Q: What does r2SCAN give for MoMn4Ga (F-43m)?
A: The unscreened intraband plasma energy is 2.69 eV, the lowest plasmon energy is 17.06 eV, the localised surface plasmon Q factor (−ε1/ε2) for 633 nm light is 0.08, the solar absorptance at zero transmittance is 36 %, the luminous transmittance of a 10 nm thick film is 14 % and the ⟨ε2^inter⟩ (800–2500 nm) is 55.

Q: What does r2SCAN give for Sc4Co (I41/amd)?
A: The unscreened intraband plasma energy is 2.05 eV, the lowest plasmon energy is 12.65 eV, the solar absorptance at zero transmittance is 46 %, the luminous transmittance of a 10 nm thick film is 26 %, the width of the photon-energy range with hyperbolic dispersion is 0.00 eV and the ⟨ε2^inter⟩ (800–2500 nm) is 32.

Task: estimate the r2SCAN result for tetragonal intermetallic Nb2Cu (P4/nmm).
Answer: unscreened intraband plasma energy 4.92 eV, smallest eigenvalue of the unscreened plasma frequency tensor 4.16 eV, lowest plasmon energy 12.03 eV, localised surface plasmon Q factor (−ε1/ε2) for 633 nm light 0.08, solar absorptance at zero transmittance 38 % and luminous transmittance of a 10 nm thick film 16 %

Task: estimate the r2SCAN result for monoclinic palladium platinum telluride PdPt2Te4 (C2/m).
Answer: unscreened intraband plasma energy 3.35 eV, smallest eigenvalue of the unscreened plasma frequency tensor 3.16 eV, lowest plasmon energy 18.53 eV, localised surface plasmon Q factor (−ε1/ε2) for 633 nm light 0.57, solar absorptance at zero transmittance 38 % and luminous transmittance of a 10 nm thick film 29 %

Task: estimate the r2SCAN result for orthorhombic yttrium nickel silicide YNiSi3 (Cmmm).
Answer: unscreened intraband plasma energy 4.19 eV, smallest eigenvalue of the unscreened plasma frequency tensor 2.59 eV, lowest plasmon energy 17.36 eV, solar absorptance at zero transmittance 47 %, luminous transmittance of a 10 nm thick film 22 % and width of the photon-energy range with hyperbolic dispersion 0.00 eV

Q: What does r2SCAN give for tetragonal magnesium platinum antimonide MgPt5Sb (P4/mmm)?
A: The unscreened intraband plasma energy is 4.51 eV, the lowest plasmon energy is 20.42 eV, the localised surface plasmon Q factor (−ε1/ε2) for 633 nm light is 0.19, the solar absorptance at zero transmittance is 35 %, the luminous transmittance of a 10 nm thick film is 13 % and the width of the photon-energy range with hyperbolic dispersion is 0.00 eV.

Q: What does r2SCAN give for orthorhombic intermetallic RhIr5Ga6 (Cmmm)?
A: The unscreened intraband plasma energy is 4.78 eV, the smallest eigenvalue of the unscreened plasma frequency tensor is 4.61 eV, the lowest plasmon energy is 19.81 eV, the solar absorptance at zero transmittance is 46 %, the luminous transmittance of a 10 nm thick film is 28 % and the width of the photon-energy range with hyperbolic dispersion is 0.00 eV.

Task: estimate the r2SCAN result for monoclinic nickel gallium germanide Ni8GaGe2 (C2/m).
Answer: unscreened intraband plasma energy 4.30 eV, smallest eigenvalue of the unscreened plasma frequency tensor 4.06 eV, lowest plasmon energy 18.13 eV, localised surface plasmon Q factor (−ε1/ε2) for 633 nm light 0.44, solar absorptance at zero transmittance 38 % and luminous transmittance of a 10 nm thick film 31 %

Q: What does r2SCAN give for monoclinic potassium scandium zirconium sulfide K3ScZr2S6 (C2/m)?
A: The unscreened intraband plasma energy is 2.93 eV, the smallest eigenvalue of the unscreened plasma frequency tensor is 1.04 eV, the lowest plasmon energy is 1.45 eV, the optical transparency window width ΔE above the plasmon is 1.30 eV, the solar absorptance at zero transmittance is 72 % and the luminous transmittance of a 10 nm thick film is 90 %.

Task: estimate the r2SCAN result for hexagonal yttrium vanadium tin germanide YV6Sn2Ge4 (P6/mmm).
Answer: unscreened intraband plasma energy 2.28 eV, lowest plasmon energy 17.89 eV, solar absorptance at zero transmittance 46 %, luminous transmittance of a 10 nm thick film 26 %, width of the photon-energy range with hyperbolic dispersion 0.00 eV and ⟨ε2^inter⟩ (800–2500 nm) 38

Task: estimate the r2SCAN result for orthorhombic Zr3CBi (Cmmm).
Answer: unscreened intraband plasma energy 3.03 eV, smallest eigenvalue of the unscreened plasma frequency tensor 2.38 eV, lowest plasmon energy 17.24 eV, solar absorptance at zero transmittance 49 %, luminous transmittance of a 10 nm thick film 31 % and width of the photon-energy range with hyperbolic dispersion 0.00 eV

Task: estimate the r2SCAN+rVV10 result for AuSn2Bi (R3m).
Answer: unscreened intraband plasma energy 7.45 eV, smallest eigenvalue of the unscreened plasma frequency tensor 6.33 eV, lowest plasmon energy 12.37 eV, localised surface plasmon Q factor (−ε1/ε2) for 633 nm light 1.2, solar absorptance at zero transmittance 21 % and luminous transmittance of a 10 nm thick film 21 %

Task: estimate the r2SCAN result for orthorhombic intermetallic ScCu2Zn10 (Fmmm).
Answer: unscreened intraband plasma energy 5.44 eV, smallest eigenvalue of the unscreened plasma frequency tensor 5.10 eV, lowest plasmon energy 12.61 eV, localised surface plasmon Q factor (−ε1/ε2) for 633 nm light 0.27, solar absorptance at zero transmittance 32 % and luminous transmittance of a 10 nm thick film 22 %

Q: What does r2SCAN give for tetragonal yttrium magnesium palladium germanide Y2MgPd3Ge4 (P-4m2)?
A: The unscreened intraband plasma energy is 4.27 eV, the smallest eigenvalue of the unscreened plasma frequency tensor is 3.37 eV, the lowest plasmon energy is 15.05 eV, the localised surface plasmon Q factor (−ε1/ε2) for 633 nm light is 0.10, the solar absorptance at zero transmittance is 43 % and the luminous transmittance of a 10 nm thick film is 31 %.

Q: What does r2SCAN give for Sr5In5Si (P-6m2)?
A: The unscreened intraband plasma energy is 2.18 eV, the smallest eigenvalue of the unscreened plasma frequency tensor is 1.73 eV, the lowest plasmon energy is 10.75 eV, the localised surface plasmon Q factor (−ε1/ε2) for 633 nm light is 0.15, the solar absorptance at zero transmittance is 43 % and the luminous transmittance of a 10 nm thick film is 25 %.

Task: estimate the r2SCAN result for tetragonal intermetallic TiRu4Al3 (I4/mmm).
Answer: unscreened intraband plasma energy 5.33 eV, smallest eigenvalue of the unscreened plasma frequency tensor 4.72 eV, lowest plasmon energy 19.77 eV, solar absorptance at zero transmittance 44 %, luminous transmittance of a 10 nm thick film 36 % and width of the photon-energy range with hyperbolic dispersion 0.00 eV